[GLLB-SC] B6As5Sb (Cm): directional harmonic mean hole mass ⟨1/mh*⟩⁻¹ = 0.242 m0
[r²SCAN] α-SrAl2O4, (100) biaxial strain, ε = -1.5% (remark: doubtful): directional harmonic mean hole mass ⟨1/mh*⟩⁻¹ = 6.415 m0
[optB88-vdW] HgZnO2 (R-3m) (remark: doubtful): directional harmonic mean hole mass ⟨1/mh*⟩⁻¹ = 1.260 m0
[GGA-PBEsol] NaCaHfNbO6 (F-43m), on the lattice of NaSrHfNbO6 (remark: doubtful): directional harmonic mean hole mass ⟨1/mh*⟩⁻¹ = 1.462 m0